Computed values

crystal  case  theory  remark  shortest C(adsorbate)-W(surface) bond length [Å]
dicobalt hexacarbonyl tert-butylacetylene adsorbed on W(110), with half a layer of O in threefold hollows (2×1)  coverage 0.59 per nm², intact  vdW-DF2  a bond of the surface opens  2.15